First-principles data

amorphous InGaZnO4 of low density (4.75 g/cm³), O atom (bonded to 2 Ga and 1 Zn; 3.11 Å from the defect) at interstitial H (charge +1; as a hydroxyl; nearest metals Ga at 2.4 Å, Zn at 2.5 Å, Zn at 2.7 Å, Zn at 2.7 Å and Zn at 3.2 Å) by r²SCAN (remark: not checked against measurements; a learned potential made the glass; without the cell's charged background, about 0.2 eV higher per unit of positive charge; with the core hole its sign may differ) -> initial-state O 1s binding-energy shift (relative to its element's mean in the defect-free film) 0.70 eV, initial-state O 1s binding-energy shift (relative to the same atom without the defect) 0.61 eV